Q: What does r²SCAN give for ZnWO4 (space group P2/c) (species: H2)?
A: The energy released on H₂ uptake is 0.00 eV per molecule and the first-step H₂ uptake by mass is 0.00 %.

Task: estimate the r²SCAN result for cubic LaMg₃ (space group Fm-3m) (species: H2).
Answer: energy released on H₂ uptake 1.75 eV per molecule and first-step H₂ uptake by mass 0.62 %

Q: What does r²SCAN give for NaLa2RuO6 (space group P21/c) (species: H2)?
A: The energy released on H₂ uptake is 1.43 eV per molecule and the first-step H₂ uptake by mass is 1.01 %.